Formula & Symmetry & Theory & Remark & net magnetic moment μ [μB/atom] \\
\hline
ThSi & Cmcm & r2SCAN & - & 0.00 \\
ZnIn$_2$GeN$_4$ & I-4 & r2SCAN & - & 0.00 \\
As$_4$S$_4$ & C2/c & r2SCAN+rVV10 & - & 0.00 \\
ZrTi$_4$MoO$_{13}$ & C2/m & r2SCAN+rVV10 & - & 0.00 \\
TiNb(PO$_4$)$_3$ & R3c & HSE06 & - & 0.00 \\
Ca$_4$Sn$_9$Te$_{13}$ & I4/m & r2SCAN & - & 0.00 \\
RhIrGe2 & Pmn21 & LDA & - & 0.00 \\
In$_7$Ga$_8$SbP$_{16}$ & I-42m & r2SCANh & - & 0.00 \\
ordered Mg$_{0.5}$Zn$_{0.5}$Te & I-42d & r2SCAN & - & 0.00 \\
K8Ba8Nb7AsS32 & Pm & HSEsol & - & 0.00 \\
K$_4$CaF$_6$ & R-3c & r2SCAN & - & 0.00 \\
Hf$_6$RhGa$_2$ & P-62m & r2SCAN & - & 0.00 \\
Gd$_{16}$MnSi$_7$O$_{40}$ & P1 & r2SCAN & the magnetic order is undecided & 0.27 \\
Rb$_3$Ca$_2$Cl$_7$ & I4/mmm & r2SCAN+rVV10 & - & 0.00 \\
KYGeO$_4$ & Pnma & r2SCAN+rVV10 & - & 0.00 \\
InTe & P6$_3$/mmc & r2SCAN & - & 0.00 \\
CsZr$_6$C$_4$Bi$_3$ & R-3m & r2SCAN & the magnetic order is undecided & 0.07 \\
BaSrSn & Pnma & r2SCAN+rVV10 & - & 0.00 \\
Zn2PCl & I-42d & r2SCAN & - & 0.00 \\
K$_2$PdAs$_2$S$_5$ & Cmcm & r2SCAN & - & 0.00 \\
CaAl$_2$O$_4$ & P2$_1$/m & r2SCAN & - & 0.00 \\
Li$_3$Zr$_6$O$_2$ & P-3m1 & r2SCAN & - & 0.00 \\
Mg4ZnO5 & C2/m & r2SCAN & - & 0.00 \\
Cd4Te2SeS & Pm & r2SCAN+rVV10 & - & 0.00 \\